First-principles data

Formula & Case & Theory & Remark & Shortest edge of the pseudocubic cell [Å] & Middle edge of the pseudocubic cell [Å] & Longest edge of the pseudocubic cell [Å] \\
\hline
Al:HfO$_2$ in the antipolar Pbca phase, 6.25 cation% Al, with compensating V_O on 1.56% of O sites & ε$_{xx}$ = ε$_{yy}$ = +2% referred to the polar phase's (111) plane, this phase's own lowest-energy orientation, one SQS realization, Hf$_{30}$Al$_2$O$_{63}$ & r2SCAN & not checked against measurements & 5.046 & 5.067 & 5.259 \\
monoclinic (P21/c) Hf0.5Zr0.5O2 & clamped to the polar phase's (001) plane at 0% biaxial strain, in its own lowest orientation, one quasi-random Hf16Zr16O64 cell & LDA & not checked against measurements & 4.997 & 5.198 & 5.219 \\
monoclinic (P21/c) ZrO2 with Y on 12.5% of the cation sites and compensating vacancies on 3.12% of the O sites, with the dopants filling adjacent cation planes in turn, normal to the polar phase's a axis & stress-free, Zr28Y4O62 cell & r²SCAN+rVV10 & - & 5.185 & 5.228 & 5.340 \\
monoclinic (P21/c) HfO2 with Fe on 18.8% of the cation sites and compensating vacancies on 4.69% of the O sites & stress-free, one quasi-random Hf26Fe6O61 cell & r2SCAN & not checked against measurements & 5.111 & 5.122 & 5.282 \\
t-HfO$_2$ (space group P42/nmc) co-doped with 6.25% Y and 3.12% Ce on cation sites plus 1.56% compensating V_O per O site & zero pressure, one Hf$_{29}$Y$_2$CeO$_{63}$ SQS & LDA & - & 5.039 & 5.052 & 5.091 \\
P42/nmc polymorph of ZrO$_2$ with an overall cation-site Y occupancy of 6.25%, a compensating O-site vacancy fraction of 1.56% and the dopants ordered to fill contiguous cation planes one at a time, perpendicular to the polar polymorph's c axis & no applied stress or strain, modeled with a Zr$_{30}$Y$_2$O$_{63}$ cell & LDA & - & 5.045 & 5.052 & 5.097 \\
Ca:Hf$_{0.5}$Zr$_{0.5}$O$_2$ in the antipolar Pbca phase, 3.12 cation% Ca, with compensating V_O on 1.56% of O sites & zero pressure, one Zr$_{16}$Hf$_{15}$CaO$_{63}$ SQS & r²SCAN+rVV10 & not checked against measurements & 5.016 & 5.088 & 5.246 \\
monoclinic (P21/c) ZrO2 with Ba on 6.25% of the cation sites and compensating vacancies on 3.12% of the O sites & stress-free, one quasi-random Zr30Ba2O62 cell & r²SCAN+rVV10 & not checked against measurements & 5.109 & 5.293 & 5.296 \\
polar o-Hf$_{0.5}$Zr$_{0.5}$O$_2$ with 6.25% of the cations replaced by Y and 1.56% of the O sites left vacant as compensation & ε$_{xx}$ = ε$_{yy}$ = +3% referred to the polar phase's (111) plane, this phase's own lowest-energy orientation, one SQS realization, Hf$_{15}$Zr$_{15}$Y$_2$O$_{63}$ & PBEsol & not checked against measurements & 5.118 & 5.128 & 5.311 \\
P21/c monoclinic phase of Hf$_{0.5}$Zr$_{0.5}$O$_2$ with Si dopants occupying 6.25% of cation sites & zero pressure, one Hf$_{15}$Zr$_{15}$Si$_2$O$_{64}$ SQS & r²SCAN+rVV10 & not checked against measurements & 5.111 & 5.124 & 5.347 \\
Mg/Ta co-doped tetragonal ZrO$_2$ (P42/nmc) with 3.12% Mg and 6.25% Ta on the cation sites & zero pressure, one Zr$_{29}$Ta$_2$MgO$_{64}$ SQS & r2SCAN & not checked against measurements & 5.081 & 5.081 & 5.228 \\
HfO$_2$:Sc,P (9.38 and 9.38 cat%, respectively) in the monoclinic P21/c phase & zero pressure, one Hf$_{26}$Sc$_3$P$_3$O$_{64}$ SQS & r2SCAN & not checked against measurements & 5.106 & 5.130 & 5.335 \\
Y-doped monoclinic HfO$_2$ (P21/c) with Y on 6.25% of cation sites and charge-compensating vacancies on 1.56% of O sites & ε$_{xx}$ = ε$_{yy}$ = +1% referred to the polar phase's (111) plane, this phase's own lowest-energy orientation, one SQS realization, Hf$_{30}$Y$_2$O$_{63}$ & r²SCAN+rVV10 & not checked against measurements & 4.935 & 5.085 & 5.290 \\
La-doped tetragonal (P42/nmc) ZrO$_2$ with La on 6.25% of cation sites and compensating vacancies on 1.56% of O sites & ε$_{xx}$ = ε$_{yy}$ = +2% referred to the polar phase's (111) plane, this phase's own lowest-energy orientation, one SQS realization, Zr$_{30}$La$_2$O$_{63}$ & PBEsol & not checked against measurements; the tetragonal cell is distorted, and is tetragonal only on average & 5.131 & 5.155 & 5.241 \\
sub-stoichiometric tetragonal HfO$_2$ (P42/nmc) with 3.12% uncompensated vacancies on O sites & no applied stress or strain, modeled with a Hf$_{32}$O$_{62}$ cell & LDA & not checked against measurements & 4.996 & 4.996 & 5.096 \\
Ca-doped monoclinic HfO$_2$ (P21/c) with Ca on 3.12% of cation sites and charge-compensating vacancies on 1.56% of O sites & ε$_{xx}$ = ε$_{yy}$ = +3% referred to the polar phase's (001) plane, this phase's own lowest-energy orientation, one SQS realization, Hf$_{31}$CaO$_{63}$ & r2SCAN & not checked against measurements & 5.100 & 5.185 & 5.409 \\